First-principles data

## fluorinated rutile SnO2(110), with 9.3 F per nm², reaction Sn(tfac)3* + F* → Sn vacancy + SnF(tfac)3(g) (tfac = trifluoroacetylacetonate) at a top Sn atom (originally bonded to 5 O and 1 F), 1.29 nm² cell
rev-vdW-DF2//r²SCAN+rVV10 results
remark: not checked against measurements; a state may be metastable; crowded by its periodic images; sensitive to the slab's thickness
E_des(etch product): 2.55 eV

## amorphous multicomponent oxide with In, Ga and Zn cations in a mole ratio of 2:1:1, In atom (bonded to 6 O; 3.20 Å from the defect) at interstitial H (charge +1; as a hydroxyl; nearest metals Ga at 2.3 Å, In at 2.6 Å, In at 2.8 Å, Ga at 3.1 Å and In at 3.2 Å)
LAK on r²SCAN geometries results
remark: such values missed their lab check, which had only other elements; a learned potential made the glass; includes a lasting rearrangement of the glass
QCC C_Q for In-115: -212 MHz

## non-polar orthorhombic (Pbcn) Hf0.5Zr0.5O2 with Sc on 9.38% of the cation sites and V on 9.38% of the cation sites, stress-free, one quasi-random Hf13Zr13Sc3V3O64 cell
r²SCAN+rVV10 results
effective coordination number of vanadium: 4.8
mean V bond length: 1.837 Å
effective coordination number of oxygen: 2.7
mean O bond length: 2.038 Å

## BN, recoiling B atom, hexagonal BN structure, bonded to 3 N, 192-atom cell at 0 K, at r2SCAN+rVV10's lattice, kicked along [0.82 0.18 -1 0.92], 69° from pointing at a bonded neighbour, on a line that passes 0.7 Å from the B atom 4.3 Å ahead, one trajectory after a recoil of 35.7 eV
r²SCAN molecular dynamics results
PKA kinetic energy at t = 2.23 fs: 32.80 eV
PKA kinetic energy at t = 3.13 fs: 30.88 eV
PKA kinetic energy at t = 4.53 fs: 27.75 eV
PKA kinetic energy at t = 7.01 fs: 22.70 eV
PKA kinetic energy at t = 10.33 fs: 18.27 eV
PKA kinetic energy at t = 15.37 fs: 12.32 eV

## interstitial hydrogen in amorphous indium germanium oxide (In:Ge = 5:1), average over sites
r2SCAN results
remark: a learned potential made the glass; not checked against measurements; the RPA puts such levels lower in energy
energy below the CB edge at which the +1 and -1 charge states have equal formation energies (only the hydride counted for -1): -1.43 eV

## cation-codoped polar orthorhombic ZrO2 containing Ba (6.25% of cation sites) and Nb (12.5% of cation sites), zero external stress, one Zr26Nb4Ba2O64 SQS supercell, one domain, index 1 for the long axis and 3 for the polar axis, pointing along P relative to fluorite
PBEsol results
remark: not checked against measurements
piezoelectric stress constant e33: -1.63 C m⁻²
piezoelectric stress constant e31: -2.35 C m⁻²
piezoelectric stress constant e32: -2.46 C m⁻²
piezoelectric stress constant e15: -0.34 C m⁻²
piezoelectric stress constant e24: 0.69 C m⁻²

## (2×1)-reconstructed Ge(100) with one H on every dimer atom after H→Br exchange of 4.7 per nm², reaction H(surface) + HBr(g) → Br(surface) + H2(g), surface area of 1.28 nm² per cell
RPBE//r²SCAN+rVV10 results
remark: r2SCAN+rVV10 missed its lab check on metals
mean differential reaction energy over the range from zero to this coverage: -0.61 eV
mean reaction energy between 3.1 nm⁻² and this coverage: -0.49 eV

## vacancy on the Ga site near the interface of SiO2 and GaN (1-100), 6.2 Å into the GaN from interface 2, at a site bonded to 4 N, Fermi level at the VBM of GaN, against α-Ga
r2SCAN results
remark: one site in one model; not checked against measurements
formation energy (q = 0): 7.43 eV
formation energy (q = -1): 8.40 eV
formation energy (q = -2): 9.86 eV
formation energy (q = -3): 11.79 eV

## gaseous MoH(CO)4, name: tetracarbonylhydridomolybdenum
binary-encounter-Bethe (BEB) theory on G0W0 levels//ωB97X-D3(BJ) results
remark: not checked against measurements
Maxwell-averaged electron ionisation rate coefficient ⟨σv⟩ at Te = 2 eV: 9.2e-16 m³/s
Maxwell-averaged electron ionisation rate coefficient ⟨σv⟩ at Te = 3 eV: 5.3e-15 m³/s
Maxwell-averaged electron ionisation rate coefficient ⟨σv⟩ at Te = 5 eV: 2.8e-14 m³/s
Maxwell-averaged electron ionisation rate coefficient ⟨σv⟩ at Te = 10 eV: 1.3e-13 m³/s

## CH4 on β-Si3N4(0001) (6.0 Cl/nm², 6.0 NH/nm²), non-dissociative adsorption, θ = 0.67 nm⁻²
RPBE-D3//r²SCAN+rVV10 results
remark: not checked against measurements
adsorption energy E_ads (negative = exothermic): -0.13 eV

## Ir (Fm-3m), randomly distributed Zn_Ir substitutional defects, defect-to-lattice-site ratio 5.8:100
PBEsol results
N(EF): 0.89 states/(eV atom)

## a shorted capacitor of polar (Pca21) Hf0.5Zr0.5O2 (001) between Si-ended CoSi2(001) electrodes, 8 cation planes thick, ordered alloy, fluorite-type CoSi2 strained to fit the film, abrupt single-domain model, polarization counted from cubic fluorite, with 1/2 O removed and 1/2 F added for each outermost cation at its top interface, polarized away from the top interface
TASK on r²SCAN+rVV10 geometries results
remark: the same calculation in HSE06 missed its lab check; the electrode is strained by up to 5.1%
Schottky barrier for electrons ΦBn (P away from the contact): 1.51 eV
EC − EF at the interface that the polarisation points towards: 1.88 eV
Φp (P pointing away from the interface): 3.82 eV
hole injection barrier at the electrode to which the polarization points: 3.45 eV

## reaction SiCl2OC(CH3)(CHC(CH3)(O))* → acac* + SiCl2* on Sc/Si-terminated ScSi(010) (axes c < a < b), acac: acetylacetonate
harmonic transition-state theory on r²SCAN+rVV10//rev-vdW-DF2 results
remark: the same calculation in rev-vdW-DF2 missed its lab check on barriers; the barrier may be too low, as DFT didn't follow the whole path
log10(kf/s⁻¹) at 200 °C: 3.2
log10(kf/s⁻¹) at 300 °C: 5.1
log10(kf/s⁻¹) at 400 °C: 6.4
log10 of the reverse rate constant in s⁻¹ at 300 °C, per site at unit coverages: 0.0

## aluminum diffusion along the (001) Σ5 twist boundary in fcc Rh
PBEsol results
remark: the same calculation in r2SCAN missed its lab check
vacancy-mediated migration barrier of substitutional Al on Rh sites along [310], as an Al–vacancy pair: 0.69 eV
vacancy-mediated migration barrier of substitutional Al on Rh sites along [-130], as an Al–vacancy pair: 0.70 eV
Em(Al_i) along [310], interstitial or interstitialcy: 0.69 eV
Em(Al_i) along [-130], interstitial or interstitialcy: 0.70 eV

## monoclinic ZrO2, Ca_Zr–F_O, charge 0, spin 1/2, on the O site with 3 Zr at a mean 2.09 Å, about C1 symmetry, nucleus: Zr with 7 O at 2.05 to 2.30 Å, 4.03 Å from the atom with the most spin
HSE06 results
remark: this charge is never the stable one; the isotropic part is numerically unsure by about 3 MHz; the isotropic part lacks core polarization
a_iso(⁹¹Zr): -9.32 MHz

## inward diffusion of Cl at the Si-terminated NbSi2(10-12) surface, 1.0 Cl atoms/nm², from its most stable site up to 2.15 Å deep to that 2.15 to 4.3 Å deep
rev-vdW-DF2 results
remark: not checked against measurements; a host atom moved far off its site; metastable, as a structure with a displaced host atom lies over 1 eV lower; the saddle leads to a state with a displaced host atom; not the effective barrier, as the route passes a lower minimum that would trap the atom
ETS − EIS without zero-point energy: 1.31 eV

## amorphous In-Ga oxide (In:Ga = 2:1), Ga atom (bonded to 5 O at 1.84 to 2.11 Å), defect-free, quenched sample 5
r²SCAN with semicore states results
remark: such values missed their lab check; a learned potential made the glass
nuclear quadrupole coupling constant C_Q of ⁷¹Ga: 19.2 MHz

## In2O3 in the amorphous state, nearest metal to an H on metal at an O vacancy holding one H (charge -1; with two electrons trapped on metals)
HSE06 ΔSCF on r²SCAN geometries results
remark: not checked against measurements; a learned potential made the glass; without the cell's charged background, about 0.2 eV higher per unit of positive charge; most sites may ionize in a larger cell; some sites aren't minima in HSE06; some sites include a lasting rearrangement of the glass; most sites are probably less stable than at charge +1
avg. ΔBE(In 3d) (9 In sites, vs. mean In BE of the defect-free film): -0.10 eV
lowest In 3d chemical shift from the mean indium binding energy in the defect-free film (9 sites where the atom is indium): -0.44 eV
In 3d chemical shift with respect to the average In 3d binding energy in the defect-free film, highest of 9 sites where that atom is indium: 0.21 eV
In 3d core-level binding energy shift relative to the In average in the defect-free film, averaged over the 4 sites bonded to 4 O and 1 H: 0.02 eV
In 3d core-level binding energy shift relative to the In average in the defect-free film, averaged over the 4 sites bonded to 5 O and 1 H: -0.22 eV

## initially bare W(110) after adding 14.2 F per nm², one impact of a neutral 25 eV Ar atom, at normal incidence, aiming point 0.1 Å from the highest-lying atom (F), impact line 0.08 Å from F 1.6 Å higher than the top and 1.37 Å from W at the top, slab temperature 0 K, at the maximum of the force on the projectile
r²SCAN+rVV10 on r²SCAN geometries results
remark: not checked against measurements; one trajectory, not a mean
system potential energy measured from that of the unperturbed target and the free projectile: 10.63 eV

## gas-phase protolysis TiCpCl3 + HCl → TiCl4 + CpH
ωB97M-V//ωB97X-D3(BJ) results
remark: this method missed its lab check on activation energies
singlet TS enthalpy relative to isolated reactants (T = 298 K): 154.7 kJ mol⁻¹

## 4H-SiC (P6_3mc), F_C–Ge_Si, 4H polytype, charge 0, spin 1/2, on the hexagonal site of Si and the quasi-cubic site of C, about C1 symmetry, nucleus: C with 4 Si at 1.87 to 1.90 Å, 4.41 Å from the atom with the most spin
r²SCAN on HSE06 geometries results
remark: in a test radical the isotropic part was over 25% off the all-electron value
carbon-13 contact hyperfine coupling: 31.4 MHz
dipolar ¹³C hyperfine coupling constant T (A∥ = a_iso + 2T): 1.54 MHz

## amorphous InZnO_x (In/Zn = 1/3), Zn atom (bonded to 4 O; 3.52 Å from the defect) (the higher in coupling of 2 such) at interstitial H (charge -1; as a hydroxyl; nearest metals Zn at 2.2 Å, Zn at 2.4 Å, Zn at 2.5 Å, Zn at 2.5 Å and Zn at 2.6 Å)
r2SCAN results
remark: such values missed their lab check; a learned potential made the glass; it may ionize in a larger cell; metals trap two of the electrons, and in HSE06 such forms are almost never as stable as charge +1
electric quadrupole interaction constant C_Q(⁶⁷Zn): 15.6 MHz
EFG asymmetry parameter η: 0.41

## bare GaAs (110) substrate, C atom (bonded to 2 H, O and C; one of 4 alike) of intact adsorbed Si(OEt)4, coverage = 0.74/nm2
PBEsol ΔSCF on r²SCAN+rVV10 geometries results
remark: its lab check passed, but had no case like this; less sure, as electrons probably drifted into a level that the hole pulls down
C 1s core-level binding energy (CLBE, from the surface's pre-adsorption vacuum level, aligned to one measured peak): 291.56 eV

## Al(N(CH3)2)I adsorbed on Al/Cu-terminated θ-CuAl2(101)
r²SCAN+rVV10//rev-vdW-DF2 results
remark: the same calculation in rev-vdW-DF2 missed its lab check
formation energy referenced to solid Al and gas-phase CH4, NH3, HI and H2: -0.91 eV

## O vacancy near the interface of SiO2 on Si-strained Si0.75Ge0.25(001), 0.9 Å into the Si0.75Ge0.25 from interface 1, total charge 0, reaction: among the atoms of Si-Si + NH3, a step that breaks N-H and forms Si-H
HSE06 + transition-state theory with a kT/h prefactor results
remark: one path at one site in one model; a more direct path may be much lower; not checked against measurements
decadic logarithm of the forward rate constant in 1/s, corrected for zero-point energy, at 125 °C: 9.2
decadic logarithm of the forward rate constant in 1/s, corrected for zero-point energy, at 400 °C: 10.9
zero-point-corrected log10 of the reverse reaction rate in s⁻¹ at 125 °C: 3.2
zero-point-corrected log10 of the reverse reaction rate in s⁻¹ at 400 °C: 7.4

## product complex for the gas-phase ligand-exchange reaction TiHCl3 + AlH3 → TiH2Cl2 + AlH2Cl, singlet state
ωB97X-D3(BJ) results
d(Ti–Cl) for the bond broken by the reaction: 3.98 Å
Mayer bond order of the Ti–Cl bond broken in the reaction: 0.03
d(Al–H) for the bond broken by the reaction: 1.74 Å
Mayer bond order of the Al–H bond broken in the reaction: 0.43
Ti-H bond distance (bond that forms during the reaction): 1.79 Å
MBO(Ti–H) for the bond formed during the reaction: 0.50

## hafnon (HfSiO4), N_O, best-case growth conditions for incorporation, μ_N = -1.03 eV and μ_O = -3.85 eV with the elemental standard states as zero
r²SCAN with HSE06 band edges results
remark: not checked against measurements
ΔEf(q = +3) with the Fermi energy at the VBM: -1.27 eV
ΔEf(q = +2) with the Fermi energy at the VBM: 0.42 eV
ΔEf(q = +1) with the Fermi energy at the VBM: 1.16 eV
ΔEf(q = 0) with the Fermi energy at the VBM: 2.52 eV
ΔEf(q = -1) with the Fermi energy at the VBM: 5.14 eV
defect formation enthalpy with the Fermi energy at midgap: 1.51 eV

## α-quartz GeO2 (P3_121), P_Ge–Y_Ge, in the q = 0 charge state
r2SCAN results
remark: such values missed their lab check
initial-state O 1s BE shift vs. pristine bulk (one atom, 0.8 Å from defect center): -0.44 eV
initial-state O 1s BE shift vs. pristine bulk (one atom, 2.1 Å from defect center): 0.84 eV
initial-state O 1s BE shift vs. pristine bulk (one atom at 2.7 Å from the defect center, lower-valued of 2 distinct environments there): -1.45 eV
O 1s BE shift vs. defect-free bulk in the initial-state approximation (single atom 2.7 Å from the defect centre, higher-valued of 2 environments at this distance): 0.94 eV
initial-state O 1s BE shift vs. pristine bulk (one atom, 2.8 Å from defect center): 0.39 eV
initial-state O 1s BE shift vs. pristine bulk (one atom, 2.9 Å from defect center): -1.54 eV

## wurtzite InN (P63mc), Cd on In's site
HSE06 results
remark: a further charge may be stable; this method missed its lab check
maximum stable charge state, q_max: 0.00 e
lowest stable charge state q: -1 e

## gas-phase dissociative electron attachment e⁻ + Y(NEtMe)2(OH) → Y(NEtMe)(OH)⁻ + NEtMe
r²SCAN-D4//ωB97X-D3(BJ) results
remark: not checked against measurements
0 K thermochemical threshold energy: 2.69 eV

## 180°-twisted heterobilayer of CdCl2 atop SnSe2 with the stacking sequence AbC AcB, stacking listed bottom to top, anions in uppercase, layers strained to a common in-plane lattice constant
rev-vdW-DF2 with spin-orbit coupling results
remark: not checked against measurements
zone-center VBM energy with the top-side vacuum level set to zero: -6.017 eV
projected weight of the highest-energy valence band state on layer 1 from the bottom: 100 %
projected weight of the highest-energy valence band state on layer 2 from the bottom: 0.00 %
E_CBM(M) − E_vac (top side): -5.352 eV
contribution of layer 1 from the bottom to the conduction band minimum: 98 %
contribution of layer 2 from the bottom to the conduction band minimum: 2 %

## paratellurite (TeO2), Mn_Te
r²SCAN with HSE06 band edges results
remark: this method missed its lab check on levels
ZPL for capture of a valence-band hole (initial charge state -2): 2.37 eV
Franck-Condon shift dFC for capture of a hole by a center of charge -2: 0.96 eV
classical energy barrier for hole capture by multiphonon emission at charge -2: 0.52 eV